β-Si3N4, oxygen-on-nitrogen substitution (O_N), charge -2, spin 1/2, on the N site with 3 Si at a mean 1.74 Å, about C1 symmetry, nucleus: Si with 3 N at 1.80 to 1.84 Å, 2.72 Å from the atom with the most spin by DD-PBE0 on HSE06 geometries (remark: this charge is never the stable one) → net spin within the atom's Voronoi cell 0.172 electrons
diamond cubic Si, platinum interstitial (Pt_i), charge +1, spin 1/2, about C2h symmetry, nucleus: Pt with 6 Si at 2.38 to 2.43 Å, part of the defect, 2.38 Å from the atom with the most spin by DD-PBE0 on HSE06 geometries (remark: probably depends on the cell's size) → net spin within the atom's Voronoi cell 0.053 electrons
low quartz (SiO2), defect pair of a zirconium-on-silicon substitution and a vacancy on the oxygen sublattice (Zr_Si–V_O), charge -1, spin 1/2, about C1 symmetry, nucleus: Si with 4 O at 1.58 to 1.63 Å, 3.27 Å from the atom with the most spin by DD-PBE0 on HSE06 geometries → net spin within the atom's Voronoi cell 0.006 electrons
monoclinic HfO2, defect pair of a nitrogen-on-oxygen substitution and a hydrogen interstitial (N_O–H_i), charge -1, spin 1/2, on the O site with 3 Hf at a mean 2.08 Å, about C1 symmetry, nucleus: Hf with 7 O at 2.06 to 2.24 Å, 3.38 Å from the atom with the most spin by r²SCAN on HSE06 geometries (remark: this charge is never the stable one) → net spin within the atom's Voronoi cell 0.037 electrons
4H-SiC (P63mc), vacancy of C next to a vacancy of Si, 4H polytype, charge +1, spin 3/2, on the hexagonal site of C and the hexagonal site of Si, about C3v symmetry, nucleus: C with 3 Si at 1.84 to 1.85 Å, with the most spin, mean of 3 alike by r²SCAN on HSE06 geometries (remark: a state with opposed spins is lower; not HSE06's ground state) → net spin within the atom's Voronoi cell 0.758 electrons
anatase TiO2, aluminum-on-titanium substitution (Al_Ti), charge +1, spin 1, about Cs symmetry, nucleus: Al with 6 O at 1.87 to 2.06 Å, part of the defect, 1.98 Å from the atom with the most spin by r²SCAN on HSE06 geometries (remark: a lower, rearranged state exists) → net spin within the atom's Voronoi cell -0.013 electrons